glassy InGaZnO4, Ga atom (bonded to 5 O; 3.12 Å from the defect) at interstitial H (charge -1; as a hydroxyl; nearest metals In at 2.6 Å, Zn at 2.6 Å, Ga at 2.7 Å, In at 2.7 Å and In at 2.7 Å) by LAK on r2SCAN geometries (remark: such values missed their lab check; a learned potential made the glass; metals trap two of the electrons, and in HSE06 such forms are almost never as stable as charge +1) → quadrupole coupling C_Q of ⁷¹Ga 11.6 MHz